Computed values

An In atom (bonded to 6 O; 1.88 Å from the defect) at an O vacancy (charge +2; the missing O was bonded to 1 In and 2 Ga; nearest metals In at 1.9 Å, Ga at 2.2 Å, Ga at 2.7 Å, Ga at 3.4 Å and Ga at 3.5 Å) in amorphous InGaZnO_x (In/Ga/Zn molar ratio 3/2/1) was studied in r2SCAN (remark: not checked against measurements; a learned potential made the glass; includes a lasting rearrangement of the glass; without the cell's charged background, about 0.2 eV higher per unit of positive charge; with the core hole its sign may differ), where its initial-state indium 1s core-electron binding energy minus its mean value in the film without defects equals -0.16 eV and its initial-state In 1s core-level shift (CLS) from the same atom's binding energy in the pristine structure equals 0.17 eV. An In atom (bonded to 6 O; 3.67 Å from the defect) at an O vacancy (charge 0; the missing O was bonded to 1 In and 2 Zn; nearest metals Zn at 1.6 Å, Zn at 1.6 Å, In at 1.8 Å, In at 3.1 Å and In at 3.6 Å) in amorphous In-Zn oxide (In:Zn = 5:1) was studied in r2SCAN (remark: not checked against measurements; a learned potential made the glass; with the core hole its sign may differ), where its initial-state indium 1s core-electron binding energy minus its mean value in the film without defects equals -0.21 eV and its initial-state In 1s core-level shift (CLS) from the same atom's binding energy in the pristine structure equals -0.01 eV. Within r2SCAN, an In atom (bonded to 5 O; to 6 O without the defect; 2.66 Å from the defect) at an O vacancy holding one H (charge +1; as H on metal; the missing O was bonded to 4 In; nearest metals In at 1.9 Å, In at 2.2 Å, In at 2.2 Å, In at 2.7 Å and In at 3.4 Å) in am-In2O3 (remark: not checked against measurements; a learned potential made the glass; without the cell's charged background, about 0.2 eV higher per unit of positive charge; with the core hole its sign may differ) is found to have an initial-state indium 1s core-electron binding energy minus its mean value in the film without defects of 0.26 eV and an initial-state In 1s core-level shift (CLS) from the same atom's binding energy in the pristine structure of 0.03 eV. Within r2SCAN, an In atom (bonded to 5 O; 3.19 Å from the defect) at an O vacancy (charge +2; the missing O was bonded to 2 In, 1 Ga and 1 Zn; nearest metals In at 2.1 Å, Ga at 2.2 Å, In at 2.3 Å, Zn at 2.6 Å and In at 3.2 Å) in amorphous InGaZnO_x (In/Ga/Zn molar ratio 2/3/1) (remark: not checked against measurements; a learned potential made the glass; without the cell's charged background, about 0.2 eV higher per unit of positive charge; with the core hole its sign may differ) is found to have an initial-state indium 1s core-electron binding energy minus its mean value in the film without defects of 0.59 eV and an initial-state In 1s core-level shift (CLS) from the same atom's binding energy in the pristine structure of 0.20 eV.